ordered W0.25Mo0.75N [P3m1] (biaxial ε_∥ = +0.8%, (0001) plane) was studied in PET-OMat-S (machine-learned potential), where its ΔE vs. the undeformed cell equals 2.860 meV per atom and its mean in-plane stress (negative in compression) equals 5.545 GPa.
Within DFT-PBEsol, CuH3K [I4/mcm] (uniaxial [110] strain of -1.2%) (remark: doubtful: the cells may differ in a second way, such as a distortion that only some of them made, so their differences needn't come from the stated change) is found to have a ΔE vs. the undeformed cell of -0.337 meV per atom and a uniaxial stress σ (positive in tension) of 0.101 GPa.
tetragonal zirconium oxysulfide (-3% axial strain along [110] at fixed cross-section) was studied in DFT-PBEsol, where its ΔE vs. the undeformed cell equals 13.84 meV per atom and its uniaxial stress σ (positive in tension) equals -11.15 GPa.
Within SevenNet-0 (machine-learned potential), FeNi3 [R-3m] (biaxial ε_∥ = +2%, (0001) plane) is found to have a ΔE vs. the undeformed cell of 5.654 meV per atom and a mean in-plane stress (negative in compression) of 4.121 GPa.
Within PET-OMat-S (machine-learned potential), GaO3Sc [R-3] (uniaxial [11-20] strain of -0.75%) is found to have a ΔE vs. the undeformed cell of 0.403 meV per atom and a uniaxial stress σ (positive in tension) of -1.546 GPa.
Within PET-OMAD-S (machine-learned potential), Al5InN6 [P31m] (biaxial ε_∥ = +1.5%, (0001) plane) is found to have a ΔE vs. the undeformed cell of 6.172 meV per atom and a mean in-plane stress (negative in compression) of 5.729 GPa.
Within PET-OMat-S (machine-learned potential), GeSiTiZr [Pmm2] (uniaxial [100] strain of -1.5%) is found to have a ΔE vs. the undeformed cell of -0.491 meV per atom and a uniaxial stress σ (positive in tension) of -0.278 GPa.
FeMnNiPt [Pmmm] (biaxial ε_∥ = -1.2%, (001) plane) was studied in PET-OMat-S (machine-learned potential), where its ΔE vs. the undeformed cell equals 3.566 meV per atom and its mean in-plane stress (negative in compression) equals -4.518 GPa.
ordered Sn0.2Si0.8 [Cm] (biaxial ε_∥ = -0.5%, (010) plane) was studied in WC, where its ΔE vs. the undeformed cell equals 0.612 meV per atom and its mean in-plane stress (negative in compression) equals -0.868 GPa.
Within SevenNet-0 (machine-learned potential), GeN4Si2 [Imma] (+1.6% biaxial strain in (001), no Poisson relaxation) is found to have a ΔE vs. the undeformed cell of 9.076 meV per atom and a mean in-plane stress (negative in compression) of 9.646 GPa.
CuPt [P4mm] (uniaxial [100] strain of -4.5%) was studied in PET-OMAD-S (machine-learned potential), where its ΔE vs. the undeformed cell equals 22.88 meV per atom and its uniaxial stress σ (positive in tension) equals -13.79 GPa.
Within MACE-MPA-0 (machine-learned potential), HfNb3O8 [Cmmm] (uniaxial [100] strain of +0.8%) is found to have a ΔE vs. the undeformed cell of 0.726 meV per atom and a uniaxial stress σ (positive in tension) of 2.332 GPa.
AlGa2In3N6 [Cm] (uniaxial [001] strain of -1%) was studied in GFN1-xTB (tight binding), where its ΔE vs. the undeformed cell equals 0.398 meV per atom and its uniaxial stress σ (positive in tension) equals -0.843 GPa.
PtS2 [P-3m1] (-1.6% biaxial strain in the (0001) plane) was studied in DFT (LDA), where its ΔE vs. the undeformed cell equals 7.245 meV per atom and its mean in-plane stress (negative in compression) equals -4.364 GPa.
Within CHGNet 0.3.0 (machine-learned potential), Fe3GeZr2 [P6_3/mmc] (-3.6% biaxial strain in (0001), no Poisson relaxation) is found to have a ΔE vs. the undeformed cell of 41.07 meV per atom and a mean in-plane stress (negative in compression) of -13.12 GPa.
ordered ZnS0.5Se0.5 [P-4m2] (biaxial ε_∥ = -0.8%, (001) plane) was studied in SevenNet-0+D3(BJ) (machine-learned potential), where its ΔE vs. the undeformed cell equals 0.579 meV per atom and its mean in-plane stress (negative in compression) equals -0.554 GPa.
gallium antimonide (GaSb) (uniaxial [110] strain of +2%) was studied in MACE-MPA-0 (machine-learned potential), where its ΔE vs. the undeformed cell equals 2.437 meV per atom and its uniaxial stress σ (positive in tension) equals 1.299 GPa.
In2CS [P3m1] (+2% biaxial strain in the (0001) plane, other dimensions held) was studied in MACE-MPA-0 (machine-learned potential), where its ΔE vs. the undeformed cell equals 5.891 meV per atom and its mean in-plane stress (negative in compression) equals 2.158 GPa.
AlGaIn2O6 [R3] (biaxial ε_∥ = -4.5%, (0001) plane) was studied in DFT-PBEsol, where its ΔE vs. the undeformed cell equals 58.68 meV per atom and its mean in-plane stress (negative in compression) equals -19.54 GPa.
Within PBE+D3(BJ), HfS2SeTeZr [Pm] (biaxial ε_∥ = -3.6%, (001) plane) is found to have a ΔE vs. the undeformed cell of 25.07 meV per atom and a mean in-plane stress (negative in compression) of -4.685 GPa.
Within PET-OMat-S (machine-learned potential), AlNi6Pd [P4/mmm] (biaxial ε_∥ = -1.6%, (001) plane) is found to have a ΔE vs. the undeformed cell of 4.101 meV per atom and a mean in-plane stress (negative in compression) of -3.671 GPa.
Within MACE-MPA-0+D3(BJ) (machine-learned potential), AsGa3O12P2 [C2] (biaxial ε_∥ = -0.8%, (100) plane) is found to have a ΔE vs. the undeformed cell of 0.412 meV per atom and a mean in-plane stress (negative in compression) of -0.621 GPa.
Within rigid-ion Morse (force field), strontium titanate (SrTiO3) [P6_3/mmc] (biaxial ε_∥ = +1.2%, (0001) plane) is found to have a ΔE vs. the undeformed cell of 3.431 meV per atom and a mean in-plane stress (negative in compression) of 3.582 GPa.
ordered Ge1.5Sn1.5N4 [P-6] (biaxial ε_∥ = +2.4%, (0001) plane) was studied in PET-MAD-S 1.6 (machine-learned potential), where its ΔE vs. the undeformed cell equals 13.54 meV per atom and its mean in-plane stress (negative in compression) equals 6.358 GPa.
Within PET-OMat-S (machine-learned potential), a free-standing 2D crystal of tin dioxide (SnO2) (uniaxially strained in-plane by -1%, normal to a shortest lattice vector) is found to have a ΔE vs. the undeformed cell of 1.108 meV per atom and a uniaxial stress as force per unit width (positive for tension) of -1.182 N/m.
Ge2OPSb [Cm] (biaxial ε_∥ = -2.25%, (100) plane) was studied in DFT-PBEsol, where its ΔE vs. the undeformed cell equals 8.897 meV per atom and its mean in-plane stress (negative in compression) equals -2.993 GPa.
Ba2ZrSnO6 [Fm-3m] (+1.5% uniaxial strain along [111], other dimensions held) was studied in DFT-PBE, where its ΔE vs. the undeformed cell equals 2.514 meV per atom and its uniaxial stress σ (positive in tension) equals 3.755 GPa.
Within PET-MAD-S 1.6 (machine-learned potential), LiPb2O6I [Fm-3m] (-3% biaxial strain in the (111) plane) is found to have a ΔE vs. the undeformed cell of 16.21 meV per atom and a mean in-plane stress (negative in compression) of -7.090 GPa.
Within EAM (force field), Fe2Mo [P63/mmc] (+3% biaxial strain in the (10-10) plane) is found to have a ΔE vs. the undeformed cell of 25.39 meV per atom and a mean in-plane stress (negative in compression) of 10.17 GPa.
Al3Cu4PtRu4 [Cm] (biaxial ε_∥ = +2%, (001) plane) was studied in MACE-MPA-0 (machine-learned potential), where its ΔE vs. the undeformed cell equals 5.691 meV per atom and its mean in-plane stress (negative in compression) equals 2.455 GPa.
Within DFT-PBEsol, a free-standing 2D crystal of CdMoO6Te (uniaxially strained in-plane by +3%, normal to a shortest lattice vector) is found to have a ΔE vs. the undeformed cell of 1.465 meV per atom and a uniaxial stress as force per unit width (positive for tension) of 1.494 N/m.
Within PET-OMAD-S+D3(BJ) (machine-learned potential), chalcopyrite copper gallium diselenide (biaxial ε_∥ = -1.5%, (001) plane) is found to have a ΔE vs. the undeformed cell of 2.170 meV per atom and a mean in-plane stress (negative in compression) of -1.121 GPa.